First-principles data

At the DFT (PBEsol) level, Zn4S3Se in P-4m2 (at 16 GPa) shows a calculated VBM–CBM gap of 2.4 eV.
At the r²SCANh level, RbCdLaF₆ in P312 shows a calculated VBM–CBM gap of 6.8 eV.